Simulation summary

1. IrAl₃ (#194): r²SCAN+SOC mean atomic volume 15.3 Å3/atom
2. MgZnSe2 (P3m1): PBEsol (remark: without LO-TO splitting) highest optical phonon frequency at Γ 292 1/cm